Calculations on A-site-ordered perovskite SrCu3Sn4O12 with r2SCAN+U yield a computed VBM–CBM gap of 2.14 eV.

With r2SCAN, we obtain for tin monophosphide (SnP) in I4mm an atomic volume of 22.4 Å³/atom.

Calculations on SbAsTe3 in P2_1/m with r2SCAN+rVV10 yield a total magnetic moment per atom of 0.00 μB per atom.

Calculations on W2AlSi3 in P4mm (wavelength: 555, thickness: 200) with PBEsol yield a b* of -2, a CIELAB chroma C*ab of 2, an α_sol (flat surface) of 55 %, a luminous transmittance in daylight (200 nm film) of 0.00 %, a spectral width of the hyperbolic region of 0.02 eV and a reflectance difference between polarizations at 555 nm of 10 points.